Calculated properties

- CaSc2Pd2 in P4/mbm: r2SCAN meta-GGA DOS at the Fermi level 0.76 per eV per atom
- zircon-type EuCrO4: r2SCAN meta-GGA CIELAB lightness 45, CIELAB a* 0.00, CIE 1976 b* coordinate -3, C* 3
- K2HgBrCl3 in R-3m: r2SCAN+rVV10 m_e* (∥ ab) 0.51 m₀, conduction-band effective mass along c 0.46 m₀
- olivine-type Mn2SiSe4: r2SCAN meta-GGA rate of change of the band gap with pressure -53.8 meV/GPa, calculated change in band gap per unit volumetric strain 2.76 eV, calculated logarithmic volume derivative of the minimum direct bandgap 2.76 eV, logarithmic volume derivative of the magnetic moment 0.16, hydrostatic bulk modulus 51.4 GPa